{"compound": "a 3-layer stack of BN in Ab Bc Ab stacking", "system": "sites lettered from the bottom, anions in capitals", "method": "r²SCAN+rVV10", "lattice constant (fixed at the lone layer's) [Å]": 2.498, "electrostatic potential step (vacuum above minus below) [mV]": 0.0, "out-of-plane 2D polarization (positive upward) [pC/m]": 0.000}
{"compound": "sublimation 1/2 Al2(C5H10N)2H4(s) → AlC5H12N(g) (C5H10N has SMILES C1CC[N-]CC1)", "system": "molecular solid, P21/c, 2 f.u. per primitive cell", "method": "rev-vdW-DF2", "remark": "this method missed its lab check on differences between like compounds; this functional's sublimation energies depend on the pseudopotentials", "static sublimation energy (no vibrations) [kJ/mol]": 167.9, "sublimation enthalpy at 298 K [kJ/mol]": 161.4}
{"compound": "gaseous CH2I2", "system": "name: diiodomethane", "method": "r²SCAN-D4//ωB97X-D3(BJ)", "remark": "not checked against measurements; not a one-electron transition, so may not be a spectrum's first strong band", "anion vertical detachment energy (the anion is in loosely held pieces) [eV]": 3.15}
{"compound": "gas-phase reaction AlH2(EtCp) → AlH2(cyclo[C(CH2)CHCHCHCH]) + CH3", "method": "a collision-limit estimate on CCSD(T)//PBE0-D3(BJ) with Lindemann falloff", "remark": "not checked against measurements", "log10 of an upper bound on the rate constant in s⁻¹ (300 °C, in 100 Pa of N2)": -10.4}